According to HSE06, monoclinic Cr7 Ga1 N32 Ta1 Zn23 (Cm, No. 8) has a calculated band-gap energy of 2.17 eV.
According to r2SCAN, triclinic Bi1 Ca2 Fe2 K1 La2 O12 Ti1 (P-1, No. 2) has a shear modulus G of 53 GPa and an elastic modulus (E) of 133 GPa.
According to r2SCAN, tetragonal Ni1 Sb1 Si4 Te1 Zr2 (P4/nmm, No. 129) has a shear modulus G of 47 GPa and an elastic modulus (E) of 112 GPa.
According to r2SCAN+rVV10, Na4Au2Se (I4/mmm) has a net spin moment of 0.00 μB per atom.
According to HSE06, hexagonal strontium indium arsenide (SrIn2As2) (P6_3/mmc, No. 194) has a calculated minimum direct band gap of 0.20 eV, a calculated Eg (with SOC) of 0.18 eV, a density of 5.45 g/cm³ and a ΔE vs. competing phases of -51 meV per atom.
According to TDDFT on the F centre (PBE0, in an embedded cluster), orthorhombic rubidium iodide (RbI) (Cmcm, No. 63) has a mean F-band absorption energy E_abs from time-dependent DFT of 1.93 eV, a F-centre excitation energy (lowest band component, TD-DFT) of 1.84 eV and a splitting of the F-center band components at the TD-DFT level of 0.16 eV.
According to r2SCAN, rhombohedral cobalt aluminum germanide (Co5Al3Ge2) (R-3m, No. 166) has a cell volume per atom of 11.6 Å3/atom.
At the r2SCAN level, trigonal hafnium gallium tin boride (Hf12Ga4Sn5B12) (P31m, No. 157) shows a density of 10.53 g/cm³, a ΔE vs. competing phases of 60 meV per atom, a cohesive energy Ec of 6.13 eV/atom and a density of states at the Fermi energy of 0.28 per eV per atom.
According to r2SCAN+rVV10, hexagonal intermetallic PdAuAl (P-62m, No. 189) has a shear modulus G of 44.3 GPa and an elastic modulus (E) of 122 GPa.
According to r2SCAN+rVV10, a (111) slab of tetragonal calcium yttrium selenide (CaY2Se4) (I-42d, No. 122) (remark: perhaps lowered by a distortion) has a surface formation energy of 0.81 J/m^2.
At the r2SCAN+rVV10 level, monoclinic C2H6ON2 (P2_1/c, No. 14) shows a shear modulus G of 9 GPa and an elastic modulus (E) of 23 GPa.
At the r2SCAN level, Mg5Zn4O9 (P-3m1) shows a shear modulus G of 96 GPa and an elastic modulus (E) of 244 GPa.